First-principles data

When the reaction NMe3 → C3H8N* + H* (by C-H scission; NMe3 = trimethylamine) on W(110) (clean surface) (1.13 nm² surface unit cell) is calculated with r2SCAN+rVV10, the net Bader charge of the reacting C atom at the TS is 0.06 e and the net Bader charge of the reacting H atom at the TS is -0.15 e.

We ran r2SCAN+rVV10 on the reaction HfCp(NMe2)3 → C11H22HfN3* + H* (by C-H scission; HfCp(NMe2)3 = (cyclopentadienyl)tris(dimethylamido)hafnium) on Cu(111) (clean surface) (0.88 nm² surface unit cell) and found that its net Bader charge of the reacting C atom at the TS is 0.60 e and its net Bader charge of the reacting H atom at the TS is -0.26 e.